Calculated properties

formula & system & theory & remark & result \\
\hline
MoS$_2$, 6 layers, stacked AbA BcB AbA CaC AbA BcB & sites lettered from the bottom, anions in capitals & HSE06 on r²SCAN+rVV10 geometries & not checked against measurements & mean electrostatic potential at layer 2's atoms minus layer 1's (from the bottom) -42.3 mV; mean electrostatic potential at layer 3's atoms minus layer 2's (from the bottom) 50.7 mV; mean electrostatic potential at layer 4's atoms minus layer 3's (from the bottom) 50.9 mV; mean electrostatic potential at layer 5's atoms minus layer 4's (from the bottom) -50.9 mV; mean electrostatic potential at layer 6's atoms minus layer 5's (from the bottom) -56.7 mV \\
6-layer stack of BN in Ab Ca Bc Ca Ab Bc stacking & sites lettered from the bottom, anions in capitals & r²SCAN+rVV10 & not checked against measurements & mean electrostatic potential at layer 2's atoms minus layer 1's (from the bottom) -93.8 mV; electron transfer upward from layer 1 to layer 2 2.95 ×10¹² cm⁻²; mean electrostatic potential at layer 3's atoms minus layer 2's (from the bottom) -118.6 mV; electron transfer upward from layer 2 to layer 3 3.25 ×10¹² cm⁻²; mean electrostatic potential at layer 4's atoms minus layer 3's (from the bottom) 121.5 mV; electron transfer upward from layer 3 to layer 4 -3.28 ×10¹² cm⁻² \\
6-layer WSe$_2$ with the layer registry AbA/BcB/AbA/CaC/BcB/CaC & sites lettered from the bottom, anions in capitals & rev-vdW-DF2 & not checked against measurements & mean electrostatic potential at layer 2's atoms minus layer 1's (from the bottom) -40.9 mV; mean electrostatic potential at layer 3's atoms minus layer 2's (from the bottom) 51.6 mV; mean electrostatic potential at layer 4's atoms minus layer 3's (from the bottom) 53.4 mV; mean electrostatic potential at layer 5's atoms minus layer 4's (from the bottom) 52.1 mV; mean electrostatic potential at layer 6's atoms minus layer 5's (from the bottom) -60.9 mV \\